Computed values

* A15 molybdenum: MS0 density of states within about 0.2 eV of the Fermi level 0.512 states/eV per atom
* YFe4Si2 (P42/mnm), (100) surface, 7.0 Å film: HSE06 (remark: doubtful: it includes the strain energy of another functional's geometry) surface energy 2.10 J/m²
* NP-SnPdLa: PBEsol volume 23.6 Å³ per atom
* Ta2WGe6 (C222), (001) surface, 6.7 Å film: r2SCAN mean distance to the nearest neighbour 2.589 Å, distance between the film's outermost nuclei 4.787 Å, shortest distance between two atoms 2.559 Å
* zincblende gallium(III) phosphide, Br incorporated on the P sublattice, substituted fraction x = 1/16: PBEsol substitution energy 2.17 eV
* AlAgAu2 (#123): LDA (remark: doubtful: it includes the strain energy of another functional's geometry) formation energy -0.26 eV per atom
* Ag2PtBa4(110) surface (#12), 13.5 Å thin film: HSE12s calculated band gap 0.00 eV
* epsilon-FeSi (P213), Rh substituting for Fe, 1 in 32: AM05 (remark: doubtful: it includes the strain energy of another functional's geometry) substitution energy 1.80 eV
* Mg3MoN3 (Cmcm), (001) surface, 4.4 Å film: HSE06 (remark: doubtful: it includes the strain energy of another functional's geometry) surface energy 0.93 J/m²
* Pd3Ta2(110) surface (#139), 6.0 Å thin film: SevenNet-l3i5 (machine-learned potential) surface energy 1.59 J/m²
* ZnCdSeTe (#8): PBEsol volume 28.1 Å³ per atom
* Ir2Fe (#164), Co incorporated on the Fe sublattice, substituted fraction x = 1/9: HSE06 substitution energy -0.27 eV
* Co4Pt3Ni (Immm), (010) surface, 7.5 Å film: PBEsol density of states within about 0.2 eV of the Fermi level 1.257 states/eV per atom, spin polarisation near the Fermi level -65.13 %, largest spin moment on one atom 2.000 μB
* Fe2Co4InGa (P4/mmm): PBEsol+DMFT largest lasting moment of a d shell in the paramagnet 2.648 μB, largest instantaneous moment of a d shell 2.827 μB
* CuNbMg14 (#187): r2SCAN lattice constant a 6.228 Å, lattice constant c 9.928 Å
* AgZrHf(110) surface (#107), 4.5 Å thin film: r²SCAN+SOC (remark: doubtful: it includes the strain energy of another functional's geometry) surface energy 1.83 J/m²
* orthorhombic inverse perovskite Sr3SiO, P incorporated on the O sublattice, dopant: P, 25%: PBEsol (remark: doubtful) net spin moment of the cell 0.496 μB, largest spin moment on one atom 0.067 μB
* SnInPd2Sr(100) surface (#129), 9.3 Å thin film: PBEsol surface energy 0.89 J/m²
* V8Ni (I4/mmm): PBEsol density of states within about 0.2 eV of the Fermi level 1.012 states/eV per atom, shear modulus (Hill average) 61.16 GPa, Young's modulus (Hill average) 166.8 GPa, elastic constant C11 313.1 GPa, elastic constant C12 155.0 GPa, elastic constant C13 148.5 GPa
* Ga7As4Sb3 (#1): r2SCAN calculated widest gap near the Fermi level 0.260 eV, calculated gap between filled and empty levels 0.260 eV
* BiF3 (P-3c1), (0001) surface, 10.7 Å film: r²SCAN+SOC ionization potential 8.49 eV
* Ti3V2Mo (Cmmm): HSE06 (remark: not the ground state; doubtful) calculated band gap 0.00 eV
* Fe3Co2Ni3 (P4mm), (110) surface, 3.4 Å film: PBEsol density of states within about 0.2 eV of the Fermi level 1.191 states/eV per atom, spin polarisation near the Fermi level -70.96 %, largest spin moment on one atom 2.949 μB
* CaSrNI (#186), Te incorporated on the I sublattice, substituted fraction x = 1/8: MVS (remark: doubtful: the moment doesn't fit the electron count, so bands are partly filled on this k-mesh) net spin moment of the cell 0.570 μB, largest spin moment on one atom 0.108 μB